Computed values

zinc-blende InP [F$\bar{4}$3m], C-for-P substitution paired with a P-on-In antisite defect, charge 0, spin 1/2, about Cs symmetry, nucleus: In with 4 P at 2.56 to 2.57 Å, 6.57 Å from the atom with the most spin; hybrid DFT (HSE06) (remark: the isotropic part lacks core polarization); principal ¹¹⁵In hyperfine coupling constant of smallest magnitude: 81.4 MHz; indium-115 hyperfine tensor eigenvalue with the second-largest absolute value: 82.3 MHz; largest-magnitude principal component of the indium-115 hyperfine interaction: 91.1 MHz